Simulation summary

Crystal	System	Method	Remark	Result
bare (100) face of TiN	reaction [C4H11O3Si]* + Mo(CO)6 → [C4H11O3Si]Mo(CO)5* + CO at a full inhibitor layer of butyltrihydroxysilane (bound by Si(nBu)(OH)3 → SiC4H11O3* + ½ H2; 5.6 per nm²), less one molecule per cell,, 10 Pa gas pressure, 1.78 nm² cell	transition-state theory on r2SCAN+rVV10	not checked against measurements; a higher saddle may lie on the way; a structure isn't fully relaxed; from a constrained structure, not a true saddle; with estimated vibrations	log10 of the reverse rate constant in s⁻¹ (250 °C) 3.1; log10 of the reaction probability per collision (250 °C) -27.3
W(110) (clean surface)	reaction Ru(acac)3 → C15H20O6Ru* + H* (by C-H scission; Ru(acac)3 = tris(acetylacetonato)ruthenium), 10 Pa gas pressure, 1.48 nm² cell	transition-state theory on optB88-vdW//r2SCAN+rVV10	r2SCAN+rVV10 missed its lab check on sticking probabilities; a lower path may exist; crowded by its periodic images	log10 of the reverse rate constant in s⁻¹ (250 °C) 4.5; log10 of the reaction probability per collision (250 °C) 0.0
Mo(110) (clean surface)	reaction MoF6 → MoF5* + F* at a full inhibitor layer of 3-hexyne (bound by hexyne → C6H9* + ½ H2; 3.3 per nm²), 10 Pa gas pressure, 1.54 nm² cell	transition-state theory on rev-vdW-DF2//r2SCAN+rVV10	not checked against measurements; from a constrained structure, not a true saddle; the rate leaves out the wait in a deeper state, so may be far too fast; the top may be a constrained point on the way into the layer; with estimated vibrations	log10 of the reverse rate constant in s⁻¹ (400 °C) 2.6
amorphous Al2O3 with 7.2 OH per 100 Å² of surface	reaction O-H* + MoO2(acac)2 → O-MoO2(acac)* + Hacac (MoO2(acac)2 = bis(acetylacetonato)dioxomolybdenum) at a full inhibitor layer of acetylacetone (enol) (bound by Hacac + OH* → C5H7O2* + H2O; 3.6 per nm²), 10 Pa gas pressure, 1.11 nm² cell	transition-state theory on HSE06-D3(BJ)//r2SCAN+rVV10	not checked against measurements; one patch of a glass that a learned potential made; the slab has a lower form; with estimated vibrations	log10 of the reverse rate constant in s⁻¹ (250 °C) -8.3; log10 of the reaction probability per collision (250 °C) -27.0
amorphous HfO2 with 6.7 OH per 100 Å² of surface	reaction [C6H4N3]* + HfCp(NMe2)3 → NMe2* + [C6H4N3]Hf(C5H5)(NMe2)2* (HfCp(NMe2)3 = (cyclopentadienyl)tris(dimethylamido)hafnium) at a full inhibitor layer of benzotriazole (bound by benzotriazole + OH* → C6H4N3* + H2O; 4.2 per nm²), 10 Pa gas pressure, 1.19 nm² cell	transition-state theory on HSE06-D3(BJ)//r2SCAN+rVV10	not checked against measurements; a higher saddle may lie on the way; a product has no bond to the surface, and might desorb; from a constrained structure, not a true saddle; one patch of a glass that a learned potential made; with estimated vibrations	log10 of the reverse rate constant in s⁻¹ (250 °C) -14.9
amorphous Si3N4, surface groups: 4.3 NH2/nm² + 4.3 NH/nm²	reaction N-H* + Ir(MeCp)(chd) → N-Ir(chd)* + MeCpH (Ir(MeCp)(chd) = (1,3-cyclohexadiene)(methylcyclopentadienyl)iridium), 10 Pa gas pressure, 1.16 nm² cell	transition-state theory on HSE06-D3(BJ)//r2SCAN+rVV10	r2SCAN+rVV10 missed its lab check on sticking probabilities; a higher saddle may lie on the way; includes a surface proton's move; its edge-sharing tetrahedra may be unusually reactive; one patch of a glass that a learned potential made; the slab has a lower form	log10 of the reverse rate constant in s⁻¹ (250 °C) 7.7
CoSi2(111) terminating in a Si-Co-Si sandwich layer, without adsorbates	reaction MoCl5 → MoCl4* + Cl* at a full inhibitor layer of (dimethylamino)trimethylsilane (bound by SiMe3(NMe2) → SiC5H14N* + H*; 2.7 per nm²), 10 Pa gas pressure, 1.10 nm² cell	transition-state theory on optB88-vdW//r2SCAN+rVV10	not checked against measurements; from a constrained structure, not a true saddle; includes a rearrangement of the surface; other bonds change too; the inhibitors move aside, over an unknown barrier; the top may be a constrained point on the way into the layer; with estimated vibrations	log10 of the reverse rate constant in s⁻¹ (400 °C) 2.6
bare Ru(0001)	reaction C2H5S* + H2 → C2H6S + H* at a full inhibitor layer of diethyl sulfide (bound by Et2S → C2H5S* + C2H5*; 2.5 per nm²), 1.57 nm² cell, gas at 10 Pa	transition-state theory on optB88-vdW//r2SCAN+rVV10	r2SCAN+rVV10 missed its lab check on layers' densities and losses; the reference surface relaxed to a lower form	log10 of the reverse rate constant in s⁻¹ (250 °C) 12.7; Arrhenius activation energy of desorption of the gaseous product (250 °C) 0.71 eV; log10 of the rate constant of desorption of the gaseous product in s⁻¹ (250 °C) 10.8; log10 of the reaction probability per collision (250 °C) -12.9
Cu(111) (clean surface)	reaction Ru(tmm)(CO)3 → Ru(tmm)(CO)2* + CO* (Ru(tmm)(CO)3 = tricarbonyl(trimethylenemethane)ruthenium) at a full inhibitor layer of pivalic acid (bound by tBuCOOH → C5H9O2* + ½ H2; 3.4 per nm²), less one molecule per cell,, 10 Pa gas pressure, 1.48 nm² cell	transition-state theory on r2SCAN+rVV10	not checked against measurements; an unconfirmed saddle; the inhibitors move aside, over an unknown barrier; with estimated vibrations	log10 of the reverse rate constant in s⁻¹ (250 °C) 7.4
clean (001) surface of C54-TiSi2	reaction [C2H3O2]* + Hf(NMe2)4 → NMe2* + [C2H3O2]Hf(NMe2)3* (Hf(NMe2)4 = tetrakis(dimethylamido)hafnium) at a full inhibitor layer of acetic acid (bound by AcOH → C2H3O2* + H*; 3.2 per nm²), 10 Pa gas pressure, 1.57 nm² cell	transition-state theory on optB88-vdW//r2SCAN+rVV10	not checked against measurements; from a constrained structure, not a true saddle; the slab has a lower form; with estimated vibrations	log10 of the reverse rate constant in s⁻¹ (250 °C) 11.4
a-Ta2O5, 4.7 OH·nm⁻², with O-Ru(C5H5)* from ruthenocene (O-H* + RuCp2 → O-Ru(C5H5)* + CpH)	reaction Ru(C5H5)* + H2 → RuH(C5H5)* + H* (with that H on an atom that held the fragment), 10 Pa gas pressure, 1.27 nm² cell	transition-state theory on optB88-vdW//r2SCAN+rVV10	not checked against measurements; one patch of a glass that a learned potential made; the slab has a lower form	log10 of the reverse rate constant in s⁻¹ (250 °C) 6.6
hexagonal-phase La2O3(0001) hydroxylated to 10.0 OH groups/nm²	reaction MoCl5 → MoCl4* + Cl* at a full inhibitor layer of aniline (bound by aniline + OH* → C6H6N* + H2O; 3.3 per nm²), less one molecule per cell,, 10 Pa gas pressure, 1.20 nm² cell	transition-state theory on optB88-vdW//r2SCAN+rVV10	not checked against measurements; a product has no bond to the surface, and might desorb; a surface atom is drawn up, over an unknown barrier; from a constrained structure, not a true saddle; other bonds change too; the slab has a lower form; the surface has many forms, and lower ones may exist; with estimated vibrations	log10 of the reverse rate constant in s⁻¹ (400 °C) 6.8
amorphous SiO2 with 4.1 OH per 100 Å² of surface	reaction O-H* + NiCp2 → O-Ni(C5H5)* + CpH (NiCp2 = bis(cyclopentadienyl)nickel), 10 Pa gas pressure, 1.45 nm² cell	transition-state theory on rev-vdW-DF2//r2SCAN+rVV10	this method missed its lab check on sticking probabilities; its electronic state is in doubt; one patch of a glass that a learned potential made; the reference surface relaxed to a lower form; the slab has a lower form	log10 of the reverse rate constant in s⁻¹ (250 °C) 8.0
amorphous MoO3 with 4.1 OH per nm² (a model of molybdenum's native oxide), carrying the product of Ru(cymene)(chd) → Ru(cymene)* + chd	reaction Ru(cymene)* + H2 → RuH(cymene)* + H* (with that H on an atom that held the fragment), 10 Pa gas pressure, 1.46 nm² cell	transition-state theory on r2SCAN+rVV10	not checked against measurements; a lower path may exist; from a constrained structure, not a true saddle; one patch of a glass that a learned potential made; the precursor's own reaction is doubtful; with estimated vibrations	log10 of the reverse rate constant in s⁻¹ (250 °C) 10.9
bare Co(0001)	reaction HfCp2Me2 → C12H15Hf* + H* (by C-H scission; HfCp2Me2 = bis(cyclopentadienyl)dimethylhafnium), 0.84 nm² cell, gas at 10 Pa	transition-state theory on rev-vdW-DF2//r2SCAN+rVV10	this method missed its lab check on sticking probabilities; crowded by its periodic images; other bonds change too	log10 of the reverse rate constant in s⁻¹ (250 °C) 7.1
amorphous WO3 with 4.1 OH per nm² (a model of tungsten's native oxide)	reaction O-H* + HfCl4 → O-HfCl3* + HCl at a full inhibitor layer of trimethoxy(propyl)silane (bound by Si(nPr)(OMe)3 + H* → SiC5H13O2* + CH4O; 2.0 per nm²), less one molecule per cell,, 1.46 nm² cell, gas at 10 Pa	transition-state theory on HSE06-D3(BJ)//r2SCAN+rVV10	not checked against measurements; an unconfirmed saddle; one patch of a glass that a learned potential made; other bonds change too; with estimated vibrations	log10 of the reverse rate constant in s⁻¹ (250 °C) 7.6